DFT results

monoclinic zirconia, point defect C(O), 3-coordinate O site, mean O–Zr bond length 2.09 Å, spin-only moments 0 μB (charge +4) and 1 μB (charge +3) by DD-r2SCAN (remark: it has rearranged away from the named sites; such values missed their lab check) -> relaxation energy (charge +4, from the geometry of charge +3) 1.33 eV, Huang Rhys factor (charge +4, from the geometry of charge +3) 28, effective phonon energy (charge +4, along the +4/+3 configuration coordinate) 42 meV, relaxation energy (charge +3, from the geometry of charge +4) 1.28 eV, Huang Rhys factor (charge +3, from the geometry of charge +4) 28, effective phonon energy (charge +3, along the +4/+3 configuration coordinate) 41 meV
aluminum nitride, point defect Al(N), total spin moment of 2 μB in the +2 charge state and 3 μB in the +1 charge state by DD-r2SCAN (remark: such values missed their lab check) -> relaxation energy (charge +2, from the geometry of charge +1) 1.11 eV, Huang Rhys factor (charge +2, from the geometry of charge +1) 29, effective phonon energy (charge +2, along the +2/+1 configuration coordinate) 34 meV, relaxation energy (charge +1, from the geometry of charge +2) 1.41 eV, Huang Rhys factor (charge +1, from the geometry of charge +2) 42, effective phonon energy (charge +1, along the +2/+1 configuration coordinate) 30 meV
cubic yttrium oxide, point defect Ti(Y), 6-coordinate Y site, mean Y–O bond length 2.28 Å, spin-only moments 0 μB (charge +1) and 1 μB (charge 0) by DD-r2SCAN (remark: such values missed their lab check) -> relaxation energy (charge +1, from the geometry of charge 0) 1.32 eV, Huang Rhys factor (charge +1, from the geometry of charge 0) 21, effective phonon energy (charge +1, along the +1/0 configuration coordinate) 60 meV, relaxation energy (charge 0, from the geometry of charge +1) 1.33 eV, Huang Rhys factor (charge 0, from the geometry of charge +1) 23, effective phonon energy (charge 0, along the +1/0 configuration coordinate) 55 meV
C-type scandium oxide, point defect Vac(Sc), 6-coordinate Sc site, mean Sc–O bond length 2.12 Å, spin-only moments 1 μB (charge -2) and 0 μB (charge -3) by DD-r2SCAN (remark: one charge is never the lowest (negative U); such values missed their lab check) -> relaxation energy (charge -2, from the geometry of charge -3) 1.27 eV, Huang Rhys factor (charge -2, from the geometry of charge -3) 24, effective phonon energy (charge -2, along the -2/-3 configuration coordinate) 47 meV, relaxation energy (charge -3, from the geometry of charge -2) 1.43 eV, Huang Rhys factor (charge -3, from the geometry of charge -2) 25, effective phonon energy (charge -3, along the -2/-3 configuration coordinate) 53 meV
4H-SiC in P63mc, As on Si's site next to P on C's site, on the hexagonal site of C and the quasi-cubic site of Si, net spin 1 μB at charge +1 and 0 μB at charge 0 by hybrid DFT (HSE06) (remark: one charge is never the lowest (negative U); the same atoms are lower as another defect; such values missed their lab check) -> relaxation energy (charge +1, from the geometry of charge 0) 0.70 eV, Huang Rhys factor (charge +1, from the geometry of charge 0) 21, effective phonon energy (charge +1, along the +1/0 configuration coordinate) 31 meV, relaxation energy (charge 0, from the geometry of charge +1) 0.56 eV, Huang Rhys factor (charge 0, from the geometry of charge +1) 15, effective phonon energy (charge 0, along the +1/0 configuration coordinate) 33 meV
monoclinic hafnium oxide, W(Hf)–Vac(Hf) complex, total spin moment of 1 μB in the -1 charge state and 0 μB in the -2 charge state by HISS (remark: one charge is never the lowest (negative U); such values missed their lab check) -> relaxation energy (charge -1, from the geometry of charge -2) 1.66 eV, Huang Rhys factor (charge -1, from the geometry of charge -2) 48, effective phonon energy (charge -1, along the -1/-2 configuration coordinate) 31 meV, relaxation energy (charge -2, from the geometry of charge -1) 1.70 eV, Huang Rhys factor (charge -2, from the geometry of charge -1) 43, effective phonon energy (charge -2, along the -1/-2 configuration coordinate) 35 meV
HZO in Pc, point defect Si(Hf), N↑ − N↓ equivalent to 0 μB at q = 0 and 1 μB at q = -1, higher-lying local minimum at q = -1 by DD-r2SCAN (remark: it has rearranged away from the named sites; such values missed their lab check) -> relaxation energy (charge 0, from the geometry of charge -1) 1.11 eV, Huang Rhys factor (charge 0, from the geometry of charge -1) 24, effective phonon energy (charge 0, along the 0/-1 configuration coordinate) 39 meV, effective phonon energy (charge -1, along the 0/-1 configuration coordinate) 37 meV
zinc oxide, In(Zn)–H(i) complex, N↑ − N↓ equivalent to 1 μB at q = +1 and 0 μB at q = 0, higher-lying local minimum at q = 0 by hybrid DFT (HSE06) (remark: one charge is never the lowest (negative U); the pair isn't bound at some charges; such values missed their lab check) -> relaxation energy (charge +1, from the geometry of charge 0) 0.70 eV, Huang Rhys factor (charge +1, from the geometry of charge 0) 25, effective phonon energy (charge +1, along the +1/0 configuration coordinate) 22 meV, relaxation energy (charge 0, from the geometry of charge +1) 0.49 eV, Huang Rhys factor (charge 0, from the geometry of charge +1) 15, effective phonon energy (charge 0, along the +1/0 configuration coordinate) 23 meV
indium phosphide, point defect Rh(In), total spin moment of 0 μB in the +2 charge state and 1 μB in the +1 charge state by DD-r2SCAN (remark: such values missed their lab check) -> relaxation energy (charge +2, from the geometry of charge +1) 0.17 eV, Huang Rhys factor (charge +2, from the geometry of charge +1) 10, effective phonon energy (charge +2, along the +2/+1 configuration coordinate) 14 meV, relaxation energy (charge +1, from the geometry of charge +2) 0.18 eV, Huang Rhys factor (charge +1, from the geometry of charge +2) 11, effective phonon energy (charge +1, along the +2/+1 configuration coordinate) 15 meV
beta-gallium oxide in C2/m, point defect Re(Ga), on Ga bonded to 6 O at 2.00 Å on average, magnetization 0 μB per cell at charge +4 and 1 μB per cell at charge +3, not the lowest-energy form at charge +4 by DFT (r2SCAN) (remark: one charge would lose its carrier to a band; such values missed their lab check) -> relaxation energy (charge +4, from the geometry of charge +3) 0.86 eV, Huang Rhys factor (charge +4, from the geometry of charge +3) 20, effective phonon energy (charge +4, along the +4/+3 configuration coordinate) 34 meV, relaxation energy (charge +3, from the geometry of charge +4) 0.95 eV, Huang Rhys factor (charge +3, from the geometry of charge +4) 22, effective phonon energy (charge +3, along the +4/+3 configuration coordinate) 36 meV
rutile tin dioxide in P42/mnm, point defect Vac(Sn), N↑ − N↓ equivalent to 1 μB at q = -1 and 2 μB at q = -2, higher-lying local minimum at q = -1 by HISS (remark: may be a broken-symmetry spin state; one charge is never the lowest (negative U); such values missed their lab check) -> relaxation energy (charge -1, from the geometry of charge -2) 1.35 eV, Huang Rhys factor (charge -1, from the geometry of charge -2) 38, effective phonon energy (charge -1, along the -1/-2 configuration coordinate) 31 meV, relaxation energy (charge -2, from the geometry of charge -1) 1.42 eV, Huang Rhys factor (charge -2, from the geometry of charge -1) 35, effective phonon energy (charge -2, along the -1/-2 configuration coordinate) 37 meV
α-Al2O3 in R-3c, Ta on Al's site, net spin 1 μB at charge -3 and 0 μB at charge -4, in a metastable form at charge -3 by hybrid DFT (HSE06) (remark: one charge is never the lowest (negative U); an unsure charge correction; such values missed their lab check) -> relaxation energy (charge -3, from the geometry of charge -4) 1.18 eV, Huang Rhys factor (charge -3, from the geometry of charge -4) 22, effective phonon energy (charge -3, along the -3/-4 configuration coordinate) 42 meV, relaxation energy (charge -4, from the geometry of charge -3) 1.18 eV, Huang Rhys factor (charge -4, from the geometry of charge -3) 22, effective phonon energy (charge -4, along the -3/-4 configuration coordinate) 42 meV
magnesium oxide, point defect Co(Mg), total spin moment of 3 μB in the 0 charge state and 2 μB in the -1 charge state by HISS (remark: such values missed their lab check) -> relaxation energy (charge 0, from the geometry of charge -1) 1.29 eV, Huang Rhys factor (charge 0, from the geometry of charge -1) 16, effective phonon energy (charge 0, along the 0/-1 configuration coordinate) 74 meV, relaxation energy (charge -1, from the geometry of charge 0) 1.28 eV, Huang Rhys factor (charge -1, from the geometry of charge 0) 16, effective phonon energy (charge -1, along the 0/-1 configuration coordinate) 74 meV
silicon, Al(Si)–Al(Si) complex, total spin moment of 0 μB in the 0 charge state and 1 μB in the -1 charge state by DD-r2SCAN (remark: such values missed their lab check) -> relaxation energy (charge 0, from the geometry of charge -1) 0.16 eV, Huang Rhys factor (charge 0, from the geometry of charge -1) 6.5, effective phonon energy (charge 0, along the 0/-1 configuration coordinate) 25 meV, relaxation energy (charge -1, from the geometry of charge 0) 0.24 eV, Huang Rhys factor (charge -1, from the geometry of charge 0) 7.0, effective phonon energy (charge -1, along the 0/-1 configuration coordinate) 35 meV
rutile titanium dioxide, point defect Pd(Ti), total spin moment of 0 μB in the 0 charge state and 1 μB in the -1 charge state by HISS (remark: depends on the cell's size; such values missed their lab check) -> relaxation energy (charge 0, from the geometry of charge -1) 1.15 eV, Huang Rhys factor (charge 0, from the geometry of charge -1) 16, effective phonon energy (charge 0, along the 0/-1 configuration coordinate) 67 meV, relaxation energy (charge -1, from the geometry of charge 0) 1.13 eV, Huang Rhys factor (charge -1, from the geometry of charge 0) 16, effective phonon energy (charge -1, along the 0/-1 configuration coordinate) 65 meV
gallium nitride, Ge(Ga)–Vac(N) complex, total spin moment of 1 μB in the +1 charge state and 0 μB in the 0 charge state by DD-r2SCAN (remark: such values missed their lab check) -> relaxation energy (charge +1, from the geometry of charge 0) 0.61 eV, Huang Rhys factor (charge +1, from the geometry of charge 0) 17, effective phonon energy (charge +1, along the +1/0 configuration coordinate) 29 meV, relaxation energy (charge 0, from the geometry of charge +1) 0.61 eV, Huang Rhys factor (charge 0, from the geometry of charge +1) 17, effective phonon energy (charge 0, along the +1/0 configuration coordinate) 30 meV
cubic diamond (carbon), Mg(C)–Vac(C) complex, total spin moment of 2 μB in the -2 charge state and 1 μB in the -3 charge state by hybrid DFT (HSE06) (remark: an unsure charge correction; such values missed their lab check) -> relaxation energy (charge -2, from the geometry of charge -3) 0.04 eV, Huang Rhys factor (charge -2, from the geometry of charge -3) 0.52, effective phonon energy (charge -2, along the -2/-3 configuration coordinate) 86 meV, relaxation energy (charge -3, from the geometry of charge -2) 0.04 eV, Huang Rhys factor (charge -3, from the geometry of charge -2) 0.51, effective phonon energy (charge -3, along the -2/-3 configuration coordinate) 87 meV
quartz (silica) in P3221, F(O)–S(O) complex, N↑ − N↓ equivalent to 1 μB at q = 0 and 0 μB at q = -1, higher-lying local minimum at q = -1 by DD-r2SCAN (remark: one charge is never the lowest (negative U); such values missed their lab check) -> relaxation energy (charge 0, from the geometry of charge -1) 2.78 eV, Huang Rhys factor (charge 0, from the geometry of charge -1) 120, effective phonon energy (charge 0, along the 0/-1 configuration coordinate) 21 meV, relaxation energy (charge -1, from the geometry of charge 0) 1.70 eV, Huang Rhys factor (charge -1, from the geometry of charge 0) 58, effective phonon energy (charge -1, along the 0/-1 configuration coordinate) 25 meV
bixbyite indium oxide, Vac(In)–Vac(O) complex, 6-coordinate In site, mean In–O bond length 2.19 Å, spin-only moments 1 μB (charge 0) and 0 μB (charge -1) by HISS (remark: one charge is never the lowest (negative U); such values missed their lab check) -> relaxation energy (charge 0, from the geometry of charge -1) 1.27 eV, Huang Rhys factor (charge 0, from the geometry of charge -1) 42, effective phonon energy (charge 0, along the 0/-1 configuration coordinate) 27 meV, relaxation energy (charge -1, from the geometry of charge 0) 1.34 eV, Huang Rhys factor (charge -1, from the geometry of charge 0) 40, effective phonon energy (charge -1, along the 0/-1 configuration coordinate) 30 meV
zircon-type hafnium silicate, point defect Co(Hf), total spin moment of 3 μB in the -2 charge state and 2 μB in the -3 charge state by hybrid DFT (HSE06) (remark: from an extrapolated curve; such values missed their lab check) -> relaxation energy (charge -3, from the geometry of charge -2) 1.05 eV, Huang Rhys factor (charge -3, from the geometry of charge -2) 30
rutile germanium dioxide, point defect Pt(Ge), total spin moment of 1 μB in the +1 charge state and 0 μB in the 0 charge state by DFT (r2SCAN) (remark: from an extrapolated curve; such values missed their lab check) -> relaxation energy (charge +1, from the geometry of charge 0) 0.53 eV, Huang Rhys factor (charge +1, from the geometry of charge 0) 7.1
A-lanthanum oxide, point defect C(O), N↑ − N↓ equivalent to 1 μB at q = +1 and 2 μB at q = 0, higher-lying local minimum at q = +1 by DD-r2SCAN (remark: one charge is never the lowest (negative U); a lower electronic state was found; such values missed their lab check) -> relaxation energy (charge +1, from the geometry of charge 0) 0.77 eV, Huang Rhys factor (charge +1, from the geometry of charge 0) 24, effective phonon energy (charge +1, along the +1/0 configuration coordinate) 25 meV, relaxation energy (charge 0, from the geometry of charge +1) 0.81 eV, Huang Rhys factor (charge 0, from the geometry of charge +1) 24, effective phonon energy (charge 0, along the +1/0 configuration coordinate) 26 meV
beta-silicon nitride, C(Si)–Ge(Si) complex, N↑ − N↓ equivalent to 0 μB at q = 0 and 1 μB at q = -1, higher-lying local minimum at q = 0 by HISS (remark: from an extrapolated curve; such values missed their lab check) -> relaxation energy (charge -1, from the geometry of charge 0) 2.63 eV, Huang Rhys factor (charge -1, from the geometry of charge 0) 59
2H-tungsten diselenide, point defect Re(W), total spin moment of 0 μB in the +1 charge state and 1 μB in the 0 charge state by DFT (r2SCAN) (remark: from an extrapolated curve; such values missed their lab check) -> relaxation energy (charge 0, from the geometry of charge +1) 0.14 eV, Huang Rhys factor (charge 0, from the geometry of charge +1) 11